First-principles data

| formula | symmetry | system | method | remark | calculated E$_{gap}$ [eV] | experimental value |
|---|---|---|---|---|---|---|
| LiNbO3-type TaLiO$_{3}$ | - | - | HSE06@PBE | - | 5.65 | band gap = 4.7 eV |
| Au$_{3}$CsO$_{2}$ | P$\bar{3}$m1, No. 164 | - | HSE06@PBE | - | 2.62 | - |
| TiHf$_{2}$O$_{6}$ | P$\bar{3}$m1, No. 164 | same cell size and shape as Hf$_{2}$ZrO$_{6}$ | LDA (VWN) | - | 1.62 | - |
| zinc-blende CuCl | F-43m | - | GW (G0W0@PBE) | - | 1.45 | band gap = 3.43 eV (zincblende, 4.2 K, direct) |
| Mo$_{3}$WTe$_{8}$ | Pmm2, No. 25 | -1% axial strain in the [100] direction | HSE06@PBE | - | 1.13 | - |
| Li$_{2}$SbAsO$_{6}$ | R$\bar{3}$, No. 148 | R$\bar{3}$ ordered phase, 0% dissimilar pairs | SCAN | - | 3.55 | - |
| Ba2HfTiO6 | P4/mmm | at 8 GPa | hybrid DFT (HSE06) | - | 3.81 | BaHf0.5Ti0.5O3 (alloy, amorphous): optical gap = 4.6 eV (film, direct allowed transition fit, spectroscopic ellipsometry) |
| 3C-SiC | - | external pressure of 2.5 GPa | GW (G0W0@PBE) | - | 2.23 | SiC (β (cubic, diamond-type), F-43m) at ambient pressure: band gap = 2.2 eV |
| Se | P3121 | -0.8% biaxial strain in the (0001) plane | r²SCAN+D3(BJ) | doubtful: it relaxed to a cell whose proportions differ from the given one's by over 8% | 1.05 | unstrained Se (P3121): band gap = 1.74 eV |
| BaMnSb2 | I4/mmm | +1.5% uniaxial strain along [110], other dimensions held | DFT-PBE | - | 0.00 | - |
| MoW$_{2}$O$_{9}$ | Cmmm, No. 65 | +1.2% biaxial strain parallel to (001) | HSE06@PBE | - | 1.84 | - |
| AlGa$_{3}$P$_{3}$As | R3m, No. 160 | ε$_{biax}$ = -4.5% in the (11$\bar{2}$0) plane, all other strains zero | PW91 | - | 0.85 | - |